Simulation summary

[DFT (PBEsol)] ordered TiPtGe0.75Si0.25 (space group Amm2, no. 38) (remark: doubtful): mean electronic dielectric constant ε∞ = 18.87, average lattice thermal conductivity at 300 K = 22.61 W/m-K, average lattice thermal conductivity of the isotopically pure crystal at 300 K = 23.02 W/m-K, directionally averaged long-wavelength refractive index = 4.344
[r2SCAN+D3(BJ)] Sr2OPo (space group P4/nmm, no. 129), +4.5% [001]/[110] shear strain: mean electronic dielectric constant ε∞ = 5.287, directionally averaged long-wavelength refractive index = 2.299
[DFT (PBEsol)] Cd2GeO4 (space group C2/m, no. 12), at the lattice parameters of Cd2HfO4 (remark: doubtful): mean electronic dielectric constant ε∞ = 7.373, directionally averaged long-wavelength refractive index = 2.715
[DFT (PBEsol)] Ba2S3 (space group Cmc2_1, no. 36): mean electronic dielectric constant ε∞ = 6.295, directionally averaged long-wavelength refractive index = 2.509
[DFT (r2SCAN)] ScInCdSe3 (space group Cmcm, no. 63), at the lattice parameters of ScInZnSe3: mean electronic dielectric constant ε∞ = 10.12, directionally averaged long-wavelength refractive index = 3.181
[r2SCAN+D4] Ga2Te5 (space group I4/m, no. 87): mean electronic dielectric constant ε∞ = 12.08, directionally averaged long-wavelength refractive index = 3.476
[DFT (r2SCAN)] K2LaBiSe4 (space group P2/m, no. 10): mean electronic dielectric constant ε∞ = 6.143, directionally averaged long-wavelength refractive index = 2.479
[DFT (PBEsol)] SnC (space group P4_2/mnm, no. 136), +0.5% [001] uniaxial strain (remark: doubtful): mean electronic dielectric constant ε∞ = 9.581, directionally averaged long-wavelength refractive index = 3.095
[AK13] Pb2TeI2 (space group R-3m, no. 166): mean electronic dielectric constant ε∞ = 7.449, directionally averaged long-wavelength refractive index = 2.729
[N12] Cs2TeS2 (space group Cmc2_1, no. 36) (remark: doubtful): mean electronic dielectric constant ε∞ = 4.578, directionally averaged long-wavelength refractive index = 2.139
[DFT (r2SCAN)] Ba2HfS4 (space group I4/mmm, no. 139), (001) biaxial strain, ε∥ = -2.25%, ε⊥ = 0 (remark: doubtful): mean electronic dielectric constant ε∞ = 6.341, directionally averaged long-wavelength refractive index = 2.518
[DFT (PBEsol)] Pb2SnCdSe4 (space group Pm), on the lattice of Pb2SnZnSe4 (remark: doubtful): mean electronic dielectric constant ε∞ = 11.17, directionally averaged long-wavelength refractive index = 3.342
[N12] Ba2CdB2O6 (space group C2/m, no. 12), +1% [010] uniaxial strain: mean electronic dielectric constant ε∞ = 3.425, directionally averaged long-wavelength refractive index = 1.851
[DFT (PBEsol)] ordered Rb0.5K0.5AuSe0.5S0.5 (space group Amm2, no. 38): mean electronic dielectric constant ε∞ = 4.857, directionally averaged long-wavelength refractive index = 2.204
[DFT (r2SCAN)] KCdSbBr6 (space group P312, no. 149): mean electronic dielectric constant ε∞ = 3.595, directionally averaged long-wavelength refractive index = 1.896, double refraction (ne − no) = -0.195
[DFT (PBEsol)] PbSn2ZnSeS3 (space group Cm, no. 8) (remark: doubtful): mean electronic dielectric constant ε∞ = 13.72, directionally averaged long-wavelength refractive index = 3.704
[r2SCAN+D3(BJ)] KB2BiO6 (space group R-3, no. 148): mean electronic dielectric constant ε∞ = 3.469, directionally averaged long-wavelength refractive index = 1.862, double refraction (ne − no) = -0.396
[DFT (r2SCAN)] Na3AgAu2F6 (space group C2/m): mean electronic dielectric constant ε∞ = 3.487, directionally averaged long-wavelength refractive index = 1.867
[DFT (r2SCAN)] In2O3 (space group C2/m): mean electronic dielectric constant ε∞ = 4.852, directionally averaged long-wavelength refractive index = 2.203 [experiment: In2O3 (Ia-3): electronic permittivity = 3.95, refractive index = 1.958]
[DFT (PBEsol)] ordered Cs2Se0.5S2.5 (space group Cm, no. 8) (remark: doubtful): mean electronic dielectric constant ε∞ = 4.429, directionally averaged long-wavelength refractive index = 2.105
[r2SCAN+D3(BJ)-ATM] NaAlPo2 (space group I4/mcm, no. 140) (remark: doubtful): mean electronic dielectric constant ε∞ = 8.391, directionally averaged long-wavelength refractive index = 2.897
[DFT (PBEsol)] cubic Hf3N4, -3% [110] uniaxial strain (remark: doubtful): mean electronic dielectric constant ε∞ = 11.76, directionally averaged long-wavelength refractive index = 3.429
[DFT (PBEsol)] SrAl2Te4 (space group P4/nbm, no. 125), (110) in-plane biaxial strain of -1% (remark: doubtful): mean electronic dielectric constant ε∞ = 8.025, directionally averaged long-wavelength refractive index = 2.833
[r2SCAN+D3(BJ)-ATM] Na3MoO3F3 (space group R3, no. 146): mean electronic dielectric constant ε∞ = 2.450, directionally averaged long-wavelength refractive index = 1.565, double refraction (ne − no) = -0.091